With SevenNet-0 (machine-learned potential), we obtain for intermetallic Hf5Ga3 in P63/mcm, hexagonal (+1.6% biaxial strain in the (0001) plane, other dimensions held) a strain energy of 8.937 meV/atom and a mean biaxial stress (tension positive) of 4.318 GPa. With rVV10, we obtain for C7H11NO5 in P-1, triclinic (+2% uniaxial strain along [010], other dimensions held) a strain energy of 0.251 meV/atom and a tension-positive uniaxial stress of 0.458 GPa. Calculations on tantalum niobium vanadium carbide (Ta2Nb2VC5) in R3m, rhombohedral (+1.5% biaxial strain in the (0001) plane) with MACE-MPA-0 (machine-learned potential) yield a strain energy of 8.764 meV/atom and a mean biaxial stress (tension positive) of 8.434 GPa. With SevenNet-0 (machine-learned potential), we obtain for intermetallic Mg2Y3Sn in P-3m1, trigonal (-1.2% biaxial strain in the (0001) plane) a strain energy of 1.895 meV/atom and a mean biaxial stress (tension positive) of -0.937 GPa. With rVV10, we obtain for C4H10N2O4 in Pccn, orthorhombic (+2% biaxial strain in the (010) plane) a strain energy of 0.568 meV/atom and a mean biaxial stress (tension positive) of 0.532 GPa. Calculations on ordered Mg0.25Cd0.25Hg0.5Se in P3m1, trigonal (-1% biaxial strain in the (0001) plane) with PBEsol yield a strain energy of 1.520 meV/atom and a mean biaxial stress (tension positive) of -0.808 GPa. Calculations on PtPd3Ni4 in I4/mmm (+3% biaxial strain in the (001) plane, other dimensions held) with SevenNet-l3i5 (machine-learned potential) yield a strain energy of 27.29 meV/atom and a mean biaxial stress (tension positive) of 10.14 GPa. Calculations on zirconium titanium molybdenum carbide (Zr2Ti2MoC4) in Cm, monoclinic (-4.5% biaxial strain in the (001) plane, other dimensions held) with PET-MAD-S 1.6 (machine-learned potential) yield a strain energy of 87.88 meV/atom and a mean biaxial stress (tension positive) of -28.20 GPa. Calculations on P in R-3m (+2.4% uniaxial strain along [0001]) with LDA yield a strain energy of 0.876 meV/atom and a tension-positive uniaxial stress of 0.496 GPa. With r2SCAN, we obtain for a two-dimensional crystal of titanium tin selenide (TiSn2Se6) (+2% biaxial strain in its plane) a strain energy of 7.687 meV/atom and an average in-plane stress (tensile positive) of 1.499 N/m. Calculations on ordered Hg0.5Zn0.5Se in Cm, monoclinic (+1.5% uniaxial strain along [11-20]) with PBEsol (remark: doubtful: it relaxed to a cell whose proportions differ from the given one's by over 8%) yield a strain energy of 0.841 meV/atom and a tension-positive uniaxial stress of 0.752 GPa. Calculations on intermetallic ZrIr2Co in P4/mmm, tetragonal (-2.4% biaxial strain in the (100) plane) with PET-OMat-S (machine-learned potential) yield a strain energy of 21.70 meV/atom and a mean biaxial stress (tension positive) of -10.03 GPa.